First-principles data

Formula & System & Method & HOMO level [eV] & E_LUMO (possibly a diffuse state) [eV] & Solvation energy ΔE_solv in implicit solvent [kJ mol⁻¹] & Dipole moment μ [D] \\
\hline
aqueous [ZnI2(H2O)2] & tetrahedral, singlet & ωB97M-V/SMD//B3LYP-D4 with no outer waters & -8.925 & 0.585 & -133.7 & 14.04 \\